Calculated properties

MnCl in P-3m1 by r²SCAN+U+rVV10 → maximum local magnetic moment 4.41 μ_B, saturation magnetic polarisation J_s 0.00 T, lowest energy among non-FM spin configurations, referenced to FM -181.5 meV per magnetic atom